a Si DB backed by three N atoms near the interface of Si3N4 with the polar faces of GaN (1.0 Å into the amorphous Si3N4 from interface 2, the N face, (000-1), of GaN against Si3N4, total charge 0, reaction: Si• + H2O → Si-OH + H) was studied in r²SCAN (remark: one path at one site in one model; the released atom ends up bonded, not free; not checked against measurements), where its energy of the initial state relative to the neutral dangling bond alone and H2O in the gas equals 0.51 eV and its energy of the transition state relative to the neutral dangling bond alone and H2O in the gas equals 0.68 eV.

Within r²SCAN, silicon dangling bond with two Si neighbors and one O neighbor, near the interface between Si(001) and Al2O3 (0.6 Å into the Si from interface 2, the lower (001) face of Si against Al2O3, total charge 0, reaction: Si• + H2O → Si-OH + H) (remark: one path at one site in one model; the released atom ends up bonded, not free; not checked against measurements) is found to have an energy of the initial state relative to the neutral dangling bond alone and H2O in the gas of -1.10 eV.

Within r2SCAN+rVV10, a near-interface Si dangling-bond defect backed by one Si and two O in SiO2 on Si(110) (1.4 Å into the amorphous SiO2 from interface 1, total charge 0, reaction: Si• + H2O → Si-OH + H) (remark: one path at one site in one model; the released atom ends up bonded, not free; an end point may not be fully relaxed; the path dips below its start; not checked against measurements) is found to have an energy of the initial state relative to the neutral dangling bond alone and H2O in the gas of -0.50 eV.

Within RPBE, a •C≡C3 dangling-bond defect centered on a top-layer Si site near the SiO2/4H-SiC{0001} interface (model 4) (0.9 Å into the 4H-SiC from interface 1, the Si face, (0001), of 4H-SiC against SiO2, total charge 0, reaction: C• + H2O → C-OH + H) (remark: one path at one site in one model; not checked against measurements) is found to have an energy of the initial state relative to the neutral dangling bond alone and H2O in the gas of 0.69 eV, an energy of the transition state relative to the neutral dangling bond alone and H2O in the gas of 2.94 eV and an energy of the final state relative to the neutral dangling bond alone and H2O in the gas of 2.33 eV.

Within r²SCAN, an As dangling bond (backed by two Ga) near the interface of Al2O3 on As-terminated GaAs(001) (0.7 Å into the GaAs from interface 1, the upper As-terminated (001) face of GaAs against Al2O3, total charge 0, reaction: among the atoms of As• + H2O, a step that breaks O-H and forms As-H and Al-O) (remark: one path at one site in one model; the reactants have a lower arrangement; not checked against measurements) is found to have an energy of the initial state relative to the neutral dangling bond alone and H2O in the gas of -0.81 eV.

a silicon dangling bond backed by two Si and one Ge near the interface of SiO2 on Si0.5Ge0.5(001) biaxially strained to Si (0.8 Å into the Si0.5Ge0.5 from interface 2, total charge 0, reaction: Si• + H2O → Si-OH + H) was studied in r2SCAN+rVV10 (remark: one path at one site in one model; the released atom ends up bonded, not free; not checked against measurements), where its energy of the initial state relative to the neutral dangling bond alone and H2O in the gas equals -0.13 eV, its energy of the transition state relative to the neutral dangling bond alone and H2O in the gas equals 0.91 eV and its energy of the final state relative to the neutral dangling bond alone and H2O in the gas equals -0.73 eV.

a Ge3≡Ge• dangling bond near the GeO2/Ge(001) interface (1.5 Å into the Ge from interface 2, total charge 0, reaction: Ge• + H2O → Ge-OH + H) was studied in RPBE (remark: one path at one site in one model; the released atom ends up bonded, not free; an end point may not be fully relaxed; not checked against measurements), where its energy of the initial state relative to the neutral dangling bond alone and H2O in the gas equals 0.66 eV.

A Si dangling bond (backed by two Si and one Ge, a centre of the Pb family) near the interface of SiO2 on Si0.75Ge0.25(001) pseudomorphic to Si (0.9 Å into the Si0.75Ge0.25 from interface 1, total charge 0, reaction: Si• + H2O → Si-OH + H) was studied in r2SCAN+rVV10 (remark: one path at one site in one model; the released atom ends up bonded, not free; not checked against measurements), where its energy of the initial state relative to the neutral dangling bond alone and H2O in the gas equals -0.51 eV and its energy of the transition state relative to the neutral dangling bond alone and H2O in the gas equals 0.49 eV.

a Si dangling bond (backed by one Ge, one O and one Si) near the interface of HfO2/SiO2 on Si0.5Ge0.5(001) strained to Si (0.7 Å into the Si0.5Ge0.5 from interface 1, the upper (001) face of Si0.5Ge0.5 against SiO2, total charge 0, reaction: Si• + H2O → Si-OH + H) was studied in HSE06 (remark: one path at one site in one model; the molecule starts bonded to another atom; the released atom ends up bonded, not free; not checked against measurements), where its energy of the initial state relative to the neutral dangling bond alone and H2O in the gas equals -1.46 eV.